Simulation summary

Q: What does r2SCAN+U give for Na2CuMnF8 (Cmmm)?
A: The Mn–F nearest-neighbor distance is 1.80 Å, the Cu–F nearest-neighbor distance is 1.81 Å and the Na–F nearest-neighbor distance is 2.20 Å.

Task: estimate the r2SCAN result for La5Rh (C2/m).
Answer: La–Rh nearest-neighbor distance 2.80 Å and nearest-neighbour La–La distance 3.58 Å